Within optB88-vdW, BaMo2O11Se2 in Cmc2_1 (biaxial ε_∥ = +2.25%, (010) plane) is found to have a strain energy per atom of 5.373 meV/atom and an avg. in-plane stress (+ = tension) of 2.452 GPa.

BaC6Ta4 in P4/mmm (ε_[110] = +2%, uniaxial) was studied in CHGNet 0.3.0 (machine-learned potential), where its strain energy per atom equals 3.265 meV/atom and its σ_uniaxial (tensile > 0) equals 3.595 GPa.

Within SevenNet-l3i5 (machine-learned potential), CdSeTe4Zn4 in Cm (applied [0001]–[1-100] shear of +3.6%) is found to have a strain energy per atom of 1.836 meV/atom and a shear component of the stress tensor of 0.549 GPa.

Within GGA-PBEsol, CdK2SiTe4 in I-42m (biaxial ε_∥ = +1%, (110) plane) is found to have a strain energy per atom of 0.865 meV/atom and an avg. in-plane stress (+ = tension) of 0.427 GPa.

Ag5Pd4 in Immm (biaxial ε_∥ = +1.5%, (100) plane) was studied in PET-MAD-S 1.6 (machine-learned potential), where its strain energy per atom equals 3.664 meV/atom and its avg. in-plane stress (+ = tension) equals 2.421 GPa.

N-Nb2O5 in C2/m ((100) in-plane biaxial strain of +3%, no out-of-plane cell relaxation) was studied in PET-OMAD-S (machine-learned potential), where its strain energy per atom equals 26.76 meV/atom and its avg. in-plane stress (+ = tension) equals 9.429 GPa.

Within GGA-PBEsol, CoCu5Pt in R3m (biaxial ε_∥ = +1.2%, (0001) plane) (remark: doubtful) is found to have a strain energy per atom of 4.119 meV/atom.

GeLiNaO6Te in R3 (biaxial ε_∥ = -1%, (0001) plane) was studied in PET-MAD-S 1.6 (machine-learned potential), where its strain energy per atom equals 2.522 meV/atom and its avg. in-plane stress (+ = tension) equals -3.546 GPa.